According to r2SCAN+rVV10, the etch step (*Si)3SiCl + HCl(g) → (*Si)2SiCl2 + *SiH (HCl breaking the Si-Si back bond) on Si(111), with one H on each top Si atom (1.15 nm² cell) (remark: other bonds change too) has a change in zero-point energy from the adsorbed state to the transition state of -0.06 eV, a zero-point energy correction to the transition-state energy, relative to the separated reactants of -0.02 eV and a zero-point correction to ΔEr, infinitely separated reactants to product of 0.07 eV. According to r2SCAN+rVV10, the etch step (*Ge)2GeF2 + HF(g) → (*Ge)GeF3 + *GeH (HF breaking the Ge-Ge back bond; once the site has reacted with 1 HF) on Si0.5Ge0.5(100)-(2×1), with one H on each dimer atom (1.22 nm² cell) (remark: one random arrangement of the alloy) has a change in zero-point energy from the adsorbed state to the transition state of -0.15 eV, a zero-point energy correction to the transition-state energy, relative to the separated reactants of -0.07 eV, a ZPE contribution to the adsorption energy of the unreacted adsorbed state of 0.08 eV and a zero-point correction to ΔEr, infinitely separated reactants to product of 0.01 eV. According to r2SCAN+rVV10, the reaction O-H* + O-Hf(OMe)3* → (O)2Hf(OMe)2* + MeOH (later ligand exchange; following O-H* + Hf(OMe)4 → O-Hf(OMe)3* + MeOH; the grafted Hf is bonded to one O and two OH of the surface) on a-SiO2 with 4.1 OH/nm² (1.45 nm² cell) (remark: one patch of a glass that a learned potential made) has a ZPE contribution to the activation energy of -0.10 eV and a zero-point vibrational energy (ZPVE) correction to the reaction energy for forming the separated products of -0.02 eV.